DFT results

With PBE0-D3(BJ), we obtain for the gas-phase reaction ZnMe(NHMe) → ZnHMe + HN=CH2 a modulus of the imaginary harmonic frequency of the transition structure of 595 cm^-1, a C···H separation in the TS structure for the bond undergoing scission of 1.693 Å, a Zn···N separation in the TS structure for the bond undergoing scission of 2.078 Å and a transition-state Zn-H bond length (bond being formed) of 1.660 Å.

With PBE0-D3(BJ), we obtain for the gas-phase reaction W(NEt2)6 → WH(NEt2)5 + EtN=CHMe a modulus of the imaginary harmonic frequency of the transition structure of 107 cm^-1, a C···H separation in the TS structure for the bond undergoing scission of 1.242 Å, a W···N separation in the TS structure for the bond undergoing scission of 2.997 Å and a transition-state W-H bond length (bond being formed) of 1.931 Å.

With PBE0-D3(BJ), we obtain for the gas-phase reaction BiH2(OH) → BiH + H2O a modulus of the imaginary harmonic frequency of the transition structure of 1446 cm^-1, a Bi···H separation in the TS structure for the bond undergoing scission of 1.862 Å, a Bi···O separation in the TS structure for the bond undergoing scission of 2.285 Å and a transition-state O-H bond length (bond being formed) of 1.428 Å.

Calculations on the gas-phase reaction SnMe3(tBu) → SnHMe3 + Me2C=CH2 with PBE0-D3(BJ) yield a modulus of the imaginary harmonic frequency of the transition structure of 867 cm^-1, a C···H separation in the TS structure for the bond undergoing scission of 1.788 Å, a Sn···C separation in the TS structure for the bond undergoing scission of 2.490 Å and a transition-state Sn-H bond length (bond being formed) of 1.967 Å.

With PBE0-D3(BJ), we obtain for the gas-phase reaction AlH2(SiH3) → AlH + SiH4 a modulus of the imaginary harmonic frequency of the transition structure of 429 cm^-1, an Al···H separation in the TS structure for the bond undergoing scission of 1.790 Å, an Al···Si separation in the TS structure for the bond undergoing scission of 2.435 Å and a transition-state Si-H bond length (bond being formed) of 1.786 Å.

Calculations on the gas-phase reaction SiEt(OMe)3 → SiH(OMe)3 + C2H4 with PBE0-D3(BJ) yield a modulus of the imaginary harmonic frequency of the transition structure of 578 cm^-1, a C···H separation in the TS structure for the bond undergoing scission of 1.747 Å, a Si···C separation in the TS structure for the bond undergoing scission of 2.183 Å and a transition-state Si-H bond length (bond being formed) of 1.587 Å.

Calculations on the gas-phase reaction Y(OiPr)3 → Y(OH)(OiPr)2 + propene with PBE0-D3(BJ) yield a modulus of the imaginary harmonic frequency of the transition structure of 1656 cm^-1, a C···H separation in the TS structure for the bond undergoing scission of 1.539 Å, an O···C separation in the TS structure for the bond undergoing scission of 1.711 Å and a transition-state O-H bond length (bond being formed) of 1.144 Å.

With PBE0-D3(BJ), we obtain for the gas-phase reaction ZrCp(NMe2)3 + H2O → ZrCp(NMe2)2(OH) + HNMe2 a modulus of the imaginary harmonic frequency of the transition structure of 71 cm^-1, an O···H separation in the TS structure for the bond undergoing scission of 1.055 Å, a Zr···N separation in the TS structure for the bond undergoing scission of 2.211 Å, a transition-state N-H bond length (bond being formed) of 1.518 Å and a transition-state Zr-O bond length (bond being formed) of 2.454 Å.